Simulation summary

As incorporated on the Se sublattice (As(Se)) (site 4 of 6) in Hf₃TiS₂Se₆ (P3m1) (1 in every 18 substituted) was studied in SevenNet-l3i5+D3(BJ) (machine-learned potential), where its energy of substitution equals 1.7 eV. Within MACE-MPA-0 (machine-learned potential), the (112̄0) face of YCuSi (P6₃/mmc) (t_film = 6.1 Å) is found to have a surface energy γ of 1.5 J/m². In substituting for Sn in MgZr6Sn (P-6m2) (1 in 6) was studied in DFT (r2SCAN), where its lattice parameter along the a axis equals 6.330 angstrom, its unit cell dimension c equals 5.172 angstrom, its mean distance between the dopant and its 12 nearest neighbours equals 3.161 angstrom and its atomic volume change ΔΩ/Ω_0 equals 0.096 %. Within HISS, a thin film exposing the (001) face of BaMgS₂ (~9 Å thick, indexed on the ordered crystal's axes, outermost Ba replaced by Ca) is found to have a computed E_gap of 3.6 eV. A (110) film of Cr3Pd2 (about 8 Å thick) was studied in vdW-DF-C09, where its E_vac − E_F equals 4.7 eV. Within DFT (r2SCAN), a neutral C vacancy (site 6 of 8) in TaSiC2 (R3m) (48-atom cell, from the pure elements) is found to have an E_f of 0.9 eV. Within DFT (PBEsol), the (100) surface of CaZn3Ge2 (C2/m) (21.5 Å film) is found to have a DOS within ~0.2 eV of E_F of 0.280 states/eV per atom. Within r²SCAN+D4, the (010) face of Zn₃SeTe₂ (Cc) (t_film = 12.6 Å) is found to have an E_vac − E_VBM of 5.5 eV.